Calculated properties

| Crystal | Method | Remark | Result |
|---|---|---|---|
| CdZnTe₂(100) [zincblende (110)] contacted by Ti(0001) | r2SCAN+rVV10 with HSE06 band edges | this method failed a lab check: a barrier's change between two metals on one substrate | n-SBH 0.834 eV; p-SBH 0.695 eV |
| P63/mmc AuSn(10-10) on Pnma BiCuS2(001) | r2SCAN+rVV10 with HSE06 band edges | this method failed a lab check: a barrier's change between two metals on one substrate | n-SBH -0.0619 eV; p-SBH 1.26 eV |
| Pmmn RuB2(100) on Fd-3m C(111) | r2SCAN+rVV10 with HSE06 band edges | this method failed a lab check: a barrier's change between two metals on one substrate | n-SBH 4.54 eV; p-SBH 0.770 eV |
| AgMg(110)–Sc₂O₃(110) (bixbyite type) interface | r2SCAN+rVV10 with HSE06 band edges | - | n-SBH 1.77 eV |
| film of Be on InAlP₂(001) | r2SCAN with HSE06 band edges | this method failed a lab check: a barrier's change between two contacts on one III–V crystal; this method failed a lab check: a barrier's change between two nitrides or other such compounds on Si or Ge | n-SBH 0.854 eV; p-SBH 1.38 eV |
| monolayer MoSSe (Se side down) supported on Al(111) | r2SCAN+rVV10 with HSE06 band edges | this method failed a lab check: a barrier's change between two contacts, against spectra | n-SBH 0.695 eV; p-SBH 1.25 eV |
| monolayer phosphorene supported on Sn(101) | r2SCAN+rVV10 with HSE06 band edges | this method failed a lab check: a barrier's change between two contacts, against spectra | n-SBH 0.431 eV; p-SBH 1.09 eV |
| Ni(111) on AlF3(01−12) (rhombohedral trifluoride structure) | r2SCAN+rVV10 with HSE06 band edges | - | n-SBH 2.25 eV |